DFT results

| Compound | Symmetry | System | Functional | Result | expt. |
|---|---|---|---|---|---|
| Mg-Ir-In compound MgIr2In | P4/mmm, no. 123 | - | DFT (r2SCAN) | lattice parameter a 4.448 Å; c-axis length 3.184 Å | - |
| Ga6Te3SeS2 | Cm, no. 8 | - | r2SCAN+D3(BJ) | lattice parameter a 17.68 Å; unit-cell edge length b 3.878 Å; c-axis length 10.11 Å | - |
| TlCNS | Pbcm | - | DFT (r2SCAN) | lattice parameter a 6.809 Å; unit-cell edge length b 6.766 Å; c-axis length 7.500 Å; crystallographic density Dx 5.045 g cm⁻³; mean nearest-neighbour distance 1.761 Å; minimum nearest-neighbour distance 1.187 Å | density 4.956 g/cm³ (293 K) |
| PdBaGeSi2 | I4mm, no. 107 | indium at the germanium position (In(Ge)), 1 out of 5 | DFT (r2SCAN) | lattice parameter a 4.482 Å; c-axis length 10.47 Å; doped-site bond distance d_avg, averaged over the 5 nearest neighbours 2.866 Å; ΔV_atom/V_atom 1.799 % | - |
| Al5P3As2 | Cm | Si substituting for P (site 2 of 3), 1 in 15 | DFT (r2SCAN) | lattice parameter a 13.07 Å; unit-cell edge length b 3.938 Å; c-axis length 9.629 Å; doped-site bond distance d_avg, averaged over the 4 nearest neighbours 2.426 Å; ΔV_atom/V_atom 0.590 % | - |
| Fe-Co-Ni compound Fe4Co3Ni | Pmmm, no. 47 | - | DFT (r2SCAN) | lattice parameter a 2.873 Å; unit-cell edge length b 3.981 Å; c-axis length 7.980 Å; crystallographic density Dx 8.350 g cm⁻³; mean nearest-neighbour distance 2.446 Å; average distance between Ni and its 14 nearest neighbours 2.619 Å | - |
| Mn2Ga3 | P4/m | Zn substituting for Ga (next to 8 Ga and 4 Mn), 1 in 18 | DFT (r2SCAN) | lattice parameter a 6.100 Å; c-axis length 3.816 Å; doped-site bond distance d_avg, averaged over the 12 nearest neighbours 2.715 Å; ΔV_atom/V_atom -0.309 % | - |
| MgAl2O4 (magnesium aluminate) | Cmcm, no. 63 | tantalum at the magnesium position (Ta(Mg)), 1 out of 10 | hybrid DFT (HSE06) | lattice parameter a 2.802 Å; unit-cell edge length b 9.198 Å; c-axis length 9.345 Å; doped-site bond distance d_avg, averaged over the 6 nearest neighbours 2.208 Å; ΔV_atom/V_atom 1.358 % | - |
| barium rhodium antimonide (Ba6RhSb2) | P31m, no. 157 | - | DFT-PBEsol | lattice parameter a 8.908 Å; c-axis length 4.816 Å | - |
| sillimanite (Al2SiO5) | - | sulfur at the oxygen position (S(O)) (next to 1 Si), 1 out of 20 | hybrid DFT (HSE06) | lattice parameter a 7.774 Å; unit-cell edge length b 5.826 Å; c-axis length 7.651 Å; ⟨dNN⟩ at the dopant site 2.059 Å; ΔV_atom/V_atom 4.245 % | - |
| ordered PtS0.75Te1.25 | P3m1, no. 156 | - | r2SCAN+D3(BJ) | lattice parameter a 3.879 Å | - |
| CdCuAgSiSe4 | I-4, no. 82 | gallium at the cadmium position (Ga(Cd)), 1 out of 4 | DFT (r2SCAN) | lattice parameter a 5.842 Å; c-axis length 11.19 Å; doped-site bond distance d_avg, averaged over the 4 nearest neighbours 2.626 Å; ΔV_atom/V_atom -0.287 % | - |
| Ge5Si7 | Pmm2 | Sn substituting for Ge (site 4 of 5), 20% Sn | hybrid DFT (HSE06) | lattice parameter a 3.959 Å; unit-cell edge length b 3.967 Å; c-axis length 16.83 Å; doped-site bond distance d_avg, averaged over the 4 nearest neighbours 2.559 Å; ΔV_atom/V_atom 4.042 % | - |
| silver cadmium aluminum sulfide (AgCd2AlS4) | I-42m, no. 121 | tin at the aluminum position (Sn(Al)), 1 out of 4 | DFT (r2SCAN) | lattice parameter a 5.843 Å; c-axis length 11.19 Å; doped-site bond distance d_avg, averaged over the 4 nearest neighbours 2.543 Å; ΔV_atom/V_atom 2.656 % | - |
| ZrV2Te6 | - | P substituting for Te (next to 2 V and 1 Zr) in a sheet, 1 in 18 | DFT (r2SCAN) | lattice parameter a 3.772 Å; unit-cell edge length b 19.46 Å; distance between the outermost atomic planes 3.644 Å; doped-site bond distance d_avg, averaged over the 3 nearest neighbours 2.396 Å; per-atom area change ΔA/A0 -1.213 % | - |
| lanthanum manganese germanide (LaMnGe) | P4/nmm, no. 129 | indium at the germanium position (In(Ge)), 1 out of 8 | DFT (r2SCAN) | lattice parameter a 4.414 Å; c-axis length 7.243 Å; doped-site bond distance d_avg, averaged over the 4 nearest neighbours 2.776 Å; ΔV_atom/V_atom 1.997 % | - |
| mercury zinc sulfide (HgZn5S6) | P3m1, no. 156 | - | DFT (r2SCAN) | lattice parameter a 3.856 Å; c-axis length 19.14 Å | - |
| ordered Cd0.25Zn0.75S | Pmn2_1, no. 31 | - | DFT (r2SCAN) | lattice parameter a 3.877 Å; unit-cell edge length b 6.767 Å; c-axis length 12.77 Å; crystallographic density Dx 4.329 g cm⁻³; mean nearest-neighbour distance 2.359 Å; minimum nearest-neighbour distance 2.321 Å | - |
| magnesium cadmium tin oxide (MgCd2Sn3O6) | P1, no. 1 | sulfur at the oxygen position (S(O)) (next to 2 Cd and 2 Sn), 1 out of 12 | r2SCAN+D3(BJ) | lattice parameter a 5.641 Å; unit-cell edge length b 5.473 Å; c-axis length 7.622 Å; doped-site bond distance d_avg, averaged over the 4 nearest neighbours 2.551 Å; ΔV_atom/V_atom 4.665 % | - |
| In4N2AsSb | Pmm2, no. 25 | tellurium at the arsenic position (Te(As)), 1 out of 4 | DFT (r2SCAN) | lattice parameter a 3.904 Å; unit-cell edge length b 8.082 Å; c-axis length 5.832 Å; doped-site bond distance d_avg, averaged over the 4 nearest neighbours 2.816 Å; ΔV_atom/V_atom 1.989 % | - |
| ordered ScP0.25As0.25Sb0.5 | P2/m, no. 10 | - | DFT (r2SCAN) | lattice parameter a 6.843 Å; unit-cell edge length b 3.953 Å; c-axis length 6.994 Å | - |
| LaAgF4 | P4/mmm | - | hybrid DFT (HSE06) | lattice parameter a 4.075 Å; c-axis length 5.900 Å; crystallographic density Dx 5.470 g cm⁻³; mean nearest-neighbour distance 2.461 Å; minimum nearest-neighbour distance 2.432 Å | - |
| ε-FeSi-type nickel monosilicide | - | lithium at the nickel position (Li(Ni)), 1 out of 16 | DFT (r2SCAN) | lattice parameter a 4.477 Å; doped-site bond distance d_avg, averaged over the 7 nearest neighbours 2.443 Å; ΔV_atom/V_atom 0.852 % | - |
| ZnTe (zinc telluride) | Pmmn, no. 59 | - | DFT (r2SCAN) | lattice parameter a 4.311 Å; unit-cell edge length b 13.37 Å; c-axis length 6.430 Å; crystallographic density Dx 5.187 g cm⁻³; mean nearest-neighbour distance 2.626 Å; minimum nearest-neighbour distance 2.615 Å | ZnTe (cubic, F-43m): density 5.636 g/cm³ (single crystal, 298 K) |